## ZnCo₄Se₈ (space group F-43m)
r²SCAN results
color coordinate L*: 70
CIE a*: 1
color parameter b*: 3
chroma C*: 3

## Zr4IrCu (space group I422)
r²SCAN results
color coordinate L*: 80
CIE a*: 1
color parameter b*: 2
chroma C*: 2

## AgGa₂Se₄ (space group P-42m)
r²SCAN+rVV10 results
color coordinate L*: 46
CIE a*: 0.00
color parameter b*: -8
chroma C*: 8

## YPt6Zn (space group P4/mmm)
r²SCAN results
color coordinate L*: 80
CIE a*: -3
color parameter b*: -7
chroma C*: 7

## Th2GeSe (space group R-3m)
r²SCAN+rVV10 results
color coordinate L*: 64
CIE a*: 0.00
color parameter b*: -2
chroma C*: 2

## Y2Pd3ZnGa4 (space group P-4m2)
r²SCAN results
color coordinate L*: 81
CIE a*: 3
color parameter b*: 16
chroma C*: 16

## PtCu₃Au₄ (space group C2/m)
r²SCAN results
color coordinate L*: 84
CIE a*: 0.00
color parameter b*: 5
chroma C*: 5

## ThNi2Ge2 (space group I4/mmm)
r²SCAN results
color coordinate L*: 73
CIE a*: -2
color parameter b*: 6
chroma C*: 6

## Sr₃La₃ScSe₈ (space group R-3m)
r²SCAN+rVV10 results
color coordinate L*: 43
CIE a*: 1
color parameter b*: -11
chroma C*: 11

## MgInTe₂ (space group R-3m)
r²SCAN+rVV10 results
color coordinate L*: 70
CIE a*: 0.00
color parameter b*: 11
chroma C*: 11

## La₃BiPN (space group P2₁/m)
r²SCAN+rVV10 results
color coordinate L*: 66
CIE a*: 0.00
color parameter b*: 1
chroma C*: 1

## Ca₂Pt₂ZnSn₃ (space group Cm)
r²SCAN results
color coordinate L*: 76
CIE a*: 3
color parameter b*: -1
chroma C*: 3

## BaCd₂SbAs (space group P3m1)
r²SCAN+rVV10 results
color coordinate L*: 72
CIE a*: 1
color parameter b*: 2
chroma C*: 2

## Sc₄PtAu₃ (space group Pmmm)
r²SCAN results
color coordinate L*: 67
CIE a*: 15
color parameter b*: 20
chroma C*: 25

## MgPd₅Al₆ (space group Cmmm)
r²SCAN results
color coordinate L*: 75
CIE a*: -2
color parameter b*: 1
chroma C*: 2

## Ca2Ni4SiP3 (space group P4mm)
r²SCAN results
color coordinate L*: 67
CIE a*: 5
color parameter b*: -6
chroma C*: 8

## MgPdAuZn (space group Pmmm)
r²SCAN results
color coordinate L*: 85
CIE a*: -2
color parameter b*: 9
chroma C*: 9

## BaPd₄Ga₆ (space group P-6m2)
r²SCAN results
color coordinate L*: 86
CIE a*: -1
color parameter b*: 12
chroma C*: 12

## AgZn₂Al₃ (space group Cmc2₁)
r²SCAN results
color coordinate L*: 89
CIE a*: -1
color parameter b*: -3
chroma C*: 3

## EuRuOsP2 (space group I-4m2)
r²SCAN results
color coordinate L*: 70
CIE a*: 1
color parameter b*: 1
chroma C*: 1

## Nb₃MnGa₂C₂ (space group P3m1)
r²SCAN results
color coordinate L*: 76
CIE a*: 1
color parameter b*: 0.00
chroma C*: 1

## Ti₄PdAg (space group P4/mmm)
r²SCAN results
color coordinate L*: 82
CIE a*: -2
color parameter b*: 3
chroma C*: 3

## Ta₂Nb₂Pd (space group I4/mmm)
r²SCAN results
color coordinate L*: 84
CIE a*: -2
color parameter b*: 9
chroma C*: 9

## SrAl3Ge (space group I4mm)
r²SCAN results
color coordinate L*: 81
CIE a*: -3
color parameter b*: 3
chroma C*: 4